{"formula": "Ge3As4", "sg": "Fd-3m", "xc": "PET-OMat-S (machine-learned potential)", "G_Hill [GPa]": 12.50, "polycrystalline Young's modulus (Hill) [GPa]": 34.88, "stiffness matrix element C11 [GPa]": 63.17, "stiffness matrix element C12 [GPa]": 52.07, "stiffness matrix element C44 [GPa]": 21.32, "VRH Poisson's ratio": 0.396}
{"formula": "MgSe2", "sg": "R-3m", "case": "(0001) plane strained biaxially by +3.6%", "xc": "AM05", "remark": "doubtful: the gap is so narrow that the bands may be crossed or inverted", "calculated Eg [eV]": 0.0}
{"formula": "AuCa2", "sg": "Cmce", "case": "+0.5% [100] uniaxial strain", "xc": "DFT (PBEsol)", "V/N [Å3/atom]": 33}
{"formula": "AuCd2Pd", "sg": "Fmmm", "xc": "HSE06 hybrid DFT", "remark": "doubtful: it relaxed to a cell whose proportions differ from the given one's by over 8%", "density of states N(E) averaged over approximately EF ± 0.4 eV [states/eV per atom]": 0.275, "Γ-point frequency of the computational cell's topmost phonon branch [1/cm]": 160.2, "energy of mixing ΔE_mix (reference states: PdAu3 and PdCd3, both in space group I4/mmm) [meV/atom]": -137.0}
{"formula": "BeSrSbH", "sg": "P3m1", "case": "-1.5% [0001] uniaxial strain", "xc": "HSE06 hybrid DFT", "calculated Eg [eV]": 2.0}
{"formula": "SnB2O3Br2", "sg": "P31m", "xc": "rVV10", "remark": "without LO-TO splitting", "maximum zone-center phonon frequency (no LO-TO splitting) [1/cm]": 1077}
{"formula": "Ag2CuSbTe4", "sg": "I-42m", "xc": "mBEEF", "remark": "doubtful: it includes the strain energy of another functional's geometry", "formation energy per atom [eV per atom]": -0.1}
{"formula": "Cd3S2Se", "sg": "Immm", "case": "at 1.5 GPa", "xc": "HSE06 hybrid DFT", "calculated Eg^dir [eV]": 0.706}
{"formula": "Al4V2Y", "sg": "I4/mmm", "xc": "DFT (PBEsol)", "formation energy per atom [eV per atom]": -0.4}
{"formula": "Al4CuPtTi2", "sg": "Amm2", "xc": "PET-MAD-S 1.6 (machine-learned potential)", "G_Hill [GPa]": 58.75, "polycrystalline Young's modulus (Hill) [GPa]": 152.1, "VRH Poisson's ratio": 0.294, "longitudinal sound velocity vl (polycrystalline) [km s⁻¹]": 5.714, "shear sound speed (polycrystalline) [km s⁻¹]": 3.083, "elastic Debye temperature θD [K]": 410.7}
{"formula": "CaO2", "sg": "Pna21", "case": "-2% biaxial strain in the (001) plane", "xc": "DFT (PBEsol)", "V/N [Å3/atom]": 12}
{"formula": "PdNb3", "sg": "Pm-3n", "xc": "DFT-LDA", "formation energy per atom [eV per atom]": -0.2}
{"formula": "Cs2LaBiSe4", "sg": "P2/m", "xc": "SG4", "remark": "doubtful: it includes the strain energy of another functional's geometry", "formation energy per atom [eV per atom]": -1.2}
{"formula": "MoPAs", "sg": "Cmc21", "case": "(001) plane strained biaxially by -2.25%", "xc": "r2SCAN meta-GGA", "remark": "without LO-TO splitting", "maximum zone-center phonon frequency (no LO-TO splitting) [1/cm]": 456}
{"formula": "Mn3Co4Ge", "sg": "I4/mmm", "case": "+0.8% biaxial strain in the (100) plane", "xc": "PET-OMat-S (machine-learned potential)", "strain energy per atom [meV/atom]": 1.755, "mean in-plane normal stress in the tension-positive convention [GPa]": 2.992}
{"formula": "V5Ni", "sg": "Cmmm", "xc": "r²SCAN+rVV10", "V/N [Å3/atom]": 13}